DFT results

corundum (aluminium oxide), H in an interstitial position paired with Zn replacing Al, total magnetic moment 0 μB for q = 0 and 1 μB for q = -1, metastable configuration at q = 0 | HISS (remark: one charge is never the lowest (negative U); such values missed their lab check) | relaxation energy in charge state 0, from the equilibrium geometry of charge state -1 4.57 eV
4H-carborundum (P63mc), Mg replacing Si paired with B replacing Si, kk configuration on Si sites, total magnetic moment 1 μ_B for q = -2 and 0 μ_B for q = -3, metastable configuration for q = -3 | HSE (remark: the pair isn't bound at some charges; such values missed their lab check) | relaxation energy in charge state -2, from the equilibrium geometry of charge state -3 0.41 eV | Huang–Rhys factor on the q = -2 potential energy surface, starting from the q = -3 structure 5.3 | effective vibrational energy ħΩ of the charge -2 state along the -2/-3 configuration coordinate 69 meV | relaxation energy in charge state -3, from the equilibrium geometry of charge state -2 0.44 eV | Huang–Rhys factor on the q = -3 potential energy surface, starting from the q = -2 structure 5.4 | effective vibrational energy ħΩ of the charge -3 state along the -2/-3 configuration coordinate 75 meV
elemental silicon-I, Au on a lattice site | DD-RSH-CAM (remark: unreliable, as a larger cell changes the relaxation energy greatly) | reorganization energy for electron capture by the q = +1 defect 0.17 eV